PtGe2 [Fm-3m, no. 225] (fixed PtSn2 cell) was studied in HSE03, where its lowest zone-center optical phonon frequency (negative if imaginary) equals 77.25 1/cm. Within GGA-PBEsol, Cu2MgSiSe4 [Pmn21, no. 31] (+2.4% axial strain along [010] at fixed cross-section) is found to have a lowest zone-center optical phonon frequency (negative if imaginary) of 42.52 1/cm. Within GGA-PBEsol, delta-WN [P-6m2, no. 187] is found to have a lowest zone-center optical phonon frequency (negative if imaginary) of 479.0 1/cm. Within MACE-MPA-0 (machine-learned potential), AgAlSnTe4 [I-4] is found to have a lowest zone-center optical phonon frequency (negative if imaginary) of 39.66 1/cm. AgLuZn [P-62m] was studied in HSE, where its lowest zone-center optical phonon frequency (negative if imaginary) equals 57.98 1/cm. Within PET-OMat-S (machine-learned potential), tetragonal SiS2 [I-42d, no. 122] is found to have a lowest zone-center optical phonon frequency (negative if imaginary) of 107.9 1/cm, an isotropic average of the lattice thermal conductivity tensor at 300 K of 11.59 W/(m K), a phonon thermal conductivity κ_ph in the plane normal to c at 300 K of 11.01 W/(m K), a lattice thermal conductivity in the c direction at 300 K of 12.73 W/(m K) and an average κ_L at 300 K (isotopically pure) of 11.75 W/(m K). AlGa3AsP3 [Pm, no. 6] was studied in r²SCAN, where its lowest zone-center optical phonon frequency (negative if imaginary) equals 73.24 1/cm. NbV4B4 [I4/m, no. 87] (fixed V4NbC4 cell) was studied in GGA-PBEsol, where its lowest zone-center optical phonon frequency (negative if imaginary) equals 151.7 1/cm. Within GGA-PBEsol, ZrGeO4 [I41/a] (+1.5% biaxial strain in the (001) plane, other dimensions held) is found to have a lowest zone-center optical phonon frequency (negative if imaginary) of 158.4 1/cm. Mo3WS6Te2 [P3m1, no. 156] (+2.4% (0001) biaxial strain) was studied in r2SCAN+rVV10, where its lowest zone-center optical phonon frequency (negative if imaginary) equals 17.19 1/cm. ε1-Cu3Ge [Pmmn, no. 59] (+2% (010) biaxial strain) was studied in PET-OMAD-S (machine-learned potential), where its lowest zone-center optical phonon frequency (negative if imaginary) equals 83.56 1/cm. Within r2SCAN+D3(BJ), Sn2VS5Se [P3m1, no. 156] is found to have a lowest zone-center optical phonon frequency (negative if imaginary) of -138.5 1/cm. V2ZrB6 [P6/mmm, no. 191] was studied in PET-OMAD-S (machine-learned potential), where its lowest zone-center optical phonon frequency (negative if imaginary) equals 246.6 1/cm. Within MACE-MPA-0 (machine-learned potential), ZnHg2Be2S5 [I-4m2, no. 119] is found to have a lowest zone-center optical phonon frequency (negative if imaginary) of 28.08 1/cm. Within GGA-PBEsol, rock-salt NbC [Fm-3m] (+2.25% uniaxial strain along [111], other dimensions held) is found to have a lowest zone-center optical phonon frequency (negative if imaginary) of 515.7 1/cm. BeSrSbH [P3m1, no. 156] (-3% strain applied along the [0001] axis) was studied in SOGGA11, where its lowest zone-center optical phonon frequency (negative if imaginary) equals 118.3 1/cm. Within GGA-PBEsol, AlAg3La [Cm, no. 8] is found to have a lowest zone-center optical phonon frequency (negative if imaginary) of 45.34 1/cm. Zn4SSeTe2 [Cm] (+1.5% uniaxial strain along [010]) was studied in PET-OMat-S (machine-learned potential), where its lowest zone-center optical phonon frequency (negative if imaginary) equals 43.85 1/cm. Within SevenNet-l3i5 (machine-learned potential), Pb2CdMgP4 [I-4, no. 82] is found to have a lowest zone-center optical phonon frequency (negative if imaginary) of 59.65 1/cm. AgNa2Cl3 [Immm, no. 71] (-1% (001) biaxial strain) was studied in HSE, where its lowest zone-center optical phonon frequency (negative if imaginary) equals 56.52 1/cm. SiSn [P3m1, no. 156] was studied in GGA-PBEsol, where its lowest zone-center optical phonon frequency (negative if imaginary) equals 39.64 1/cm. Within r²SCAN, MnP-type WP [Pnma, no. 62] is found to have a lowest zone-center optical phonon frequency (negative if imaginary) of 124.6 1/cm. Zr2SSeTe2 [Imm2] was studied in LDA, where its lowest zone-center optical phonon frequency (negative if imaginary) equals 54.34 1/cm. CdCsSb [P63/mmc, no. 194] was studied in GGA-PBEsol, where its lowest zone-center optical phonon frequency (negative if imaginary) equals 30.20 1/cm. Within r²SCAN, GeSi2C2Sn [P3m1, no. 156] is found to have a lowest zone-center optical phonon frequency (negative if imaginary) of 98.03 1/cm. Within r²SCAN, ZnCoRhTa [I-4m2, no. 119] (at 10 GPa) is found to have a lowest zone-center optical phonon frequency (negative if imaginary) of 157.3 1/cm. CuNi4Sc [F-43m, no. 216] was studied in GGA-PBEsol, where its lowest zone-center optical phonon frequency (negative if imaginary) equals 116.4 1/cm. CaSbAsO6 [P312, no. 149] was studied in r²SCAN, where its lowest zone-center optical phonon frequency (negative if imaginary) equals 161.1 1/cm, its isotropic average of the lattice thermal conductivity tensor at 300 K equals 12.09 W/(m K), its phonon thermal conductivity κ_ph in the plane normal to c at 300 K equals 15.13 W/(m K), its lattice thermal conductivity in the c direction at 300 K equals 6.017 W/(m K) and its average κ_L at 300 K (isotopically pure) equals 12.20 W/(m K). Within GFN1-xTB (tight binding), laitakarite (Bi4Se3) is found to have a lowest zone-center optical phonon frequency (negative if imaginary) of 26.74 1/cm. Within GGA-PBEsol, BaScGeF [P4/nmm] (+1% biaxial strain in the (110) plane) is found to have a lowest zone-center optical phonon frequency (negative if imaginary) of 50.11 1/cm. Within r²SCAN, In3Ga4P6As [R3m] is found to have a lowest zone-center optical phonon frequency (negative if imaginary) of 35.82 1/cm. Within r²SCAN, Li6AsO5I [F-43m, no. 216] is found to have a lowest zone-center optical phonon frequency (negative if imaginary) of 109.3 1/cm, an average high-frequency dielectric constant of 3.086, a static refractive index n(0) averaged over directions of 1.757 and a double refraction (n_e − n_o) of 0.000.